Calculated properties

[r²SCAN] amorphous phase of InGaZnO4 (270 K/ps quench), In atom (neighbours O at 2.12, 2.14, 2.16, 2.19, 2.27 and 2.34 Å; nearest metal Zn at 2.89 Å; 4.63 Å from the defect) at an O vacancy with one H 3.0 Å away (charge 0; as H on metal; the missing O was bonded to 1 In, 1 Ga and 1 Zn; the metals nearest to the vacant site are Zn at 1.7 Å, In at 2.1 Å, Ga at 2.5 Å, Zn at 3.2 Å and Zn at 3.5 Å) (remark: a learned potential made the glass; this form is never the stable one in HSE06): spin-up minus spin-down s-electron count in the atomic PAW sphere = 0.002 electrons, l = 1 projected spin population in the atom's PAW augmentation sphere = 0.000 electrons, spin-up minus spin-down d occupation in the atom's PAW sphere = 0.000 electrons
[r²SCAN] amorphous Ga2O3 (a-Ga2O3), Ga atom (neighbours O at 1.80, 1.82, 1.83 and 1.85 Å; nearest metal Ga at 3.00 Å; 4.55 Å from the defect) at an O vacancy holding one H (charge 0; as H on metal; the missing O was bonded to 3 Ga; nearest metals Ga at 1.6 Å, Ga at 1.8 Å, Ga at 2.3 Å, Ga at 3.3 Å and Ga at 3.7 Å) (remark: a learned potential made the glass; this form is never the stable one in HSE06): spin-up minus spin-down s-electron count in the atomic PAW sphere = 0.006 electrons, l = 1 projected spin population in the atom's PAW augmentation sphere = 0.005 electrons, spin-up minus spin-down d occupation in the atom's PAW sphere = 0.001 electrons